CdHg5S5Se [P3m1] was studied in MACE-MPA-0 (machine-learned potential), where its shear modulus (Hill average) equals 13.97 GPa, its Young's modulus (Hill average) equals 38.06 GPa, its elastic constant C11 equals 64.91 GPa, its elastic constant C12 equals 38.84 GPa, its elastic constant C13 equals 32.09 GPa and its elastic constant C33 equals 79.84 GPa. A (11-20) slab of trigonal CdHgSTe [No. 156] (thickness t = 8.7 Å) was studied in LDA, where its mean distance to the nearest neighbour equals 2.526 Å, its distance between the film's outermost nuclei equals 7.397 Å and its shortest distance between two atoms equals 2.423 Å.